Computed values

crystal; system; method; remark; log₁₀ of the surface reaction rate constant k (s⁻¹) from the adsorbed state at 25 °C; log₁₀ of the surface reaction rate constant k (s⁻¹) from the adsorbed state at 250 °C; log₁₀ of the surface reaction rate constant k (s⁻¹) from the adsorbed state at 600 °C
α-cristobalite SiO2(101) surface with 4.9 Si-CH3 groups per nm²; etch step (*O)3Si(CH3) + HF(g) + HF(g) → (*O)3SiF + CH4(g) + HF(g) (HF replacing CH3, with a second HF as the proton's relay), lateral cell size: 1.63 nm²; transition-state theory on RPBE//r2SCAN+rVV10; r2SCAN+rVV10 missed its lab check on barriers; -27.2; -10.7; -1.9